Calculated properties

MACE-MPA-0 (machine-learned potential) gives a neutral Cu vacancy (next to 3 Al and 9 Cu) in Ag2Cu3Al2 (space group R3m) (28-atom cell, from the pure elements) a defect formation enthalpy ΔH_f of 1.02 eV. r2SCAN gives Cs substituting for K (10-fold site) in K5PdO2Br (space group P4/mmm) (1 in 20) an a-axis lattice constant of 5.254 Å, a c-axis lattice parameter of 9.293 Å, an average distance from the dopant site to its 2 nearest neighbors of 2.712 Å and a relative change in mean atomic volume of 1.855 %. r2SCAN gives CsCuTiSe₃ (space group P2₁/m, monoclinic) a volume per atom of 26.1 A^3/atom. PBEsol gives a (10-10)-oriented Cu₂Al surface (space group P-3m1, trigonal) (3.6 Å thin film) a N(E) within ~0.2 eV of E_F of 0.614 states/eV per atom. PBEsol predicts that a (001) slab of AlSb (aluminum antimonide) (space group P4₂/mnm, tetragonal) (10.9 Å thin film) has an ionization potential of 4.84 eV. Experiment gives AlSb (phase not stated) an ionisation energy of 5.22 eV (photothreshold). PET-OMAD-S (machine-learned potential) gives Ta₃Si₅C₈ (space group P3m1, trigonal) a bulk modulus K of 205 GPa. HSE06 predicts that RhPtGe (space group F-43m, cubic) has a N(E) within ~0.2 eV of E_F of 0.296 states/eV per atom and an average electron speed at the Fermi level of 9.841 10⁵ m/s. BEEF-vdW gives a neutral Te monovacancy (V_Te) (site 1 of 3) in TaW₃S₅Te₃ (space group Pm, monoclinic) (24-site supercell, all Δμ = 0 relative to the elemental phases) (remark: doubtful: it includes the strain energy of another functional's geometry) a defect formation enthalpy ΔH_f of 1.95 eV. LAK predicts that CsRb₂TaS₂Se₂ (space group Fmm2, orthorhombic) has a computed band gap of 2.91 eV. LAK predicts that a (110)-oriented KNa₂P surface (space group Fm-3m, cubic) (5.1 Å thin film) has an ionization potential of 2.39 eV. SevenNet-0 (machine-learned potential) gives Co substituting for Pt in La2PtAuZn4 (space group Amm2) (1 in 4) a substitutional energy of 2.00 eV. r2SCAN gives a (100)-oriented zircon-type ytterbium orthovanadate surface (7.0 Å thin film) (remark: doubtful) an ionization potential of 7.38 eV.